Computed values

Ca2BeN2 (Ibam) by r²SCAN+rVV10 => crystallographic density Dx 3.22 g/cm3, energy above the lowest-energy combination of other phases 124 meV/atom, cohesive energy Ec 4.65 eV/atom
Cs₂CaYI₆ (P-6m2, #187) by DFT-r2SCAN => crystallographic density Dx 4.19 g/cm3, energy above the lowest-energy combination of other phases 23 meV/atom, cohesive energy Ec 3.23 eV/atom
PtIn₂I₈ (C2/m, #12) by r²SCAN+rVV10 => first-stage gravimetric iodine release capacity 26.4 %
BaHfF₆ (Cmme, #67) by DFT-HSE06 => calculated smallest direct gap 9.55 eV
Ba₂Co₂O₅ (C2, #5) by r²SCAN+U => crystallographic density Dx 5.55 g/cm3
InCrO3 (Pnma) by r²SCAN+rVV10 => total magnetic moment per atom 0.00 μ_B/atom
Ra₂LuNbO₆ (R-3m, #166) by DFT-r2SCAN => total magnetic moment per atom 0.00 μ_B/atom
Hf2Nb2N3 (R-3m) by DFT-r2SCAN => total magnetic moment per atom 0.00 μ_B/atom
Rb₃Co₂O₅ (Cm, #8) by r²SCAN+U => crystallographic density Dx 3.41 g/cm3
CsHgCl3 (P4/mmm) by DFT-HSE06 => calculated Eg 2.91 eV
RbUTeSe (R-3m, #166) by DFT-PBE => volume per atom 34.7 Å³ per atom
BaZn₂(BO₃)₂ (P2₁2₁2₁, #19) by DFT-r2SCAN => heat of formation -2.44 eV/atom
Fe2Se3S (Pm), compare: mixture by BEEF-vdW against the same mixture => BEEF-vdW energy relative to the mixture of competing phases 20 meV/atom
NaHS (P2₁/m, #11) by DFT-r2SCAN => K0 23 GPa
BiAuBr₆ (P-1, #2) by r²SCAN+rVV10 => crystallographic density Dx 5.93 g/cm3, energy above the lowest-energy combination of other phases 15 meV/atom, cohesive energy Ec 2.40 eV/atom
Gd2ZnAl3 (P63/mmc) by DFT-PBE => crystallographic density Dx 6.27 g/cm3, energy above the lowest-energy combination of other phases 30 meV/atom, cohesive energy Ec 3.59 eV/atom, electronic density of states at the Fermi level N(EF) 0.57 per eV per atom
RbK₂Ag₃P₂ (R-3m, #166) by HSEsol => calculated Eg 1.71 eV
K₂ReBr₆ (I4/m, #87) by r²SCAN+rVV10 => total magnetic moment per atom 0.00 μ_B/atom
Au₃Sn (Pmmn, #59) by DFT-r2SCAN => total magnetic moment per atom 0.00 μ_B/atom
HfGePo₂Te₂ (Cm, #8) by vdW-DF-cx => calculated ΔE (lowest direct gap − fundamental gap, free-standing 1L) 0.06 eV, single-layer E_vac − E_VBM (E_vac − EF for a metal) 4.33 eV, ΔE_vac across an isolated layer 0.23 eV, calculated Eg(monolayer) − Eg(bulk) 0.31 eV, 2D magnetization M2D of a freestanding layer 0 μB per nm²
PbZrF₈ (P-4, #81) by DFT-r2SCAN => crystallographic density Dx 6.64 g/cm3, cohesive energy Ec 4.54 eV/atom
ScRh₆GeP₃ (P-6, #174) by DFT-r2SCAN => total magnetic moment per atom 0.00 μ_B/atom
tetragonal CsReO₄ (I4₁/amd, #141) by DFT-r2SCAN => volume per atom 21.5 Å³ per atom
fluorite-type NbH₂ (Fm-3m, #225) by anisotropic Eliashberg theory in r²SCAN => anisotropic Eliashberg Tc (r2SCAN) 1.4 K